We ran PBEsol on InBN2 (P-4m2, tetragonal) (-2% (001) biaxial strain) (remark: doubtful) and found that its static dielectric constant is 17.